{"formula": "monoclinic Ir2Si3Ge", "sg": "Pm", "xc": "r2SCAN", "average distance between Ge and its 6 nearest neighbours [Å]": 2.623, "average distance between Si and its 6 nearest neighbours [Å]": 2.564}
{"formula": "monoclinic Mg2HfGe3O10", "sg": "Cm", "xc": "r2SCAN", "average distance between Ge and its 6 nearest neighbours [Å]": 1.927, "average distance between Hf and its 6 nearest neighbours [Å]": 2.066}
{"formula": "Si2GeO6", "sg": "Cm", "xc": "r2SCAN", "average distance between Ge and its 6 nearest neighbours [Å]": 1.873, "average distance between Si and its 6 nearest neighbours [Å]": 1.794}
{"formula": "Si3GeO8", "sg": "P2", "xc": "r2SCAN", "average distance between Ge and its 6 nearest neighbours [Å]": 1.874, "average distance between Si and its 6 nearest neighbours [Å]": 1.790}
{"formula": "monoclinic GeSe2O6", "sg": "P2_1/c", "xc": "r2SCAN", "average distance between Ge and its 6 nearest neighbours [Å]": 1.890}
{"formula": "orthorhombic In2SiGeO7", "sg": "Imma", "xc": "r2SCAN", "average distance between Ge and its 6 nearest neighbours [Å]": 1.889}